Calculated properties

GeSiO4 [Cmmm], +0.75% biaxial strain in the (001) plane; PET-OMat-S (machine-learned potential) (remark: without LO-TO splitting); top zone-centre optical mode: 826 1/cm
NbZr3C4 [R-3m], -1% isotropic strain within the (0001) plane; DFT (PBEsol); density of states N(E) averaged over approximately E_F ± 0.2 eV: 0.267 states/eV per atom; elastic strain energy: 4.314 meV/atom; mean in-plane normal stress in the tension-positive convention: -5.514 GPa
rock-salt KI; HSE06@PBE; computed smallest valence-to-conduction band gap at the same k-point: 4.912 eV [observed: band gap = 6.0 eV (rocksalt)]
AuCr6Ge4 [R-3m]; DFT (PBE); unit-cell parameter a: 5.221 Å; unit cell dimension c: 19.41 Å